DFT results

When the (11-20) surface of Ga2CO (space group P3m1) (5.0 Å film) is calculated with GGA-PBE, the electron work function is 4.97 eV.
We ran PET-OMat-S (machine-learned potential) on EuMnO2 (space group R-3m) (remark: not the ground state) and found that its bulk elastic modulus is 110 GPa.
We ran DFT-LDA on the (0001) surface of β-MoSi2 (space group P6222) (11.0 Å film) and found that its computed energy gap is 0.00 eV.
When the (110) surface of HfTi2CN2 (space group I4/mmm) (8.8 Å film) is calculated with MACE-MPA-0 (machine-learned potential), the specific surface energy is 1.54 J m-2.
When AlBN2 (space group Pmn21) is calculated with GGA-PBEsol, the one-third of the trace of the high-frequency dielectric tensor is 4.845.
We ran GGA-PBEsol on Ir3Fe (space group Pm-3m) (remark: doubtful) and found that its mean density of states in a window of roughly ±0.2 eV centred on EF is 1.103 states/eV per atom and its mean Fermi velocity ⟨vF⟩ is 5.188 10⁵ m/s.
We ran MACE-MPA-0 (machine-learned potential) on Bi2K4O5 (space group Amm2) and found that its highest Gamma-point phonon wavenumber of the calculated cell is 607.6 cm^-1.
When Al2Co (space group P-3m1) is calculated with PET-OMat-S (machine-learned potential), the volume is 13.6 Å^3/atom.
When the (001) surface of Li4NF (space group I41/a) (7.4 Å film) is calculated with GGA-PBEsol, the avg. NN distance rNN is 1.894 Å, the vertical distance between the film's topmost and bottommost nuclei is 6.556 Å and the shortest interatomic distance d_min is 1.866 Å.
We ran HSE on ordered In0.5Ga0.5Se (space group P-3m1) and found that its computed lowest direct bandgap is 1.241 eV.
When SnHf2S6 (space group C2/m) is calculated with PET-OMAD-S+D3(BJ) (machine-learned potential), the formation energy per atom is -1.31 eV/atom.
We ran PBE+D3(BJ) on a freestanding sheet of BiSb3Te6 (space group Cm) (1 layer) and found that its avg. NN distance rNN is 3.020 Å, its thickness excluding van der Waals radii is 7.475 Å, its a-axis length is 4.264 Å and its unit cell dimension b is 7.396 Å.